Calculated properties

* SrAg$_{2}$P$_{2}$ in I4/mmm, #139: SOGGA atomic volume 19.0 Å³/atom
* SrMgAu$_{2}$Ga$_{2}$ in P$\bar{3}$m1, #164: DFT-HSE06 average DOS within approximately ±0.2 eV of the Fermi level 0.291 states/eV per atom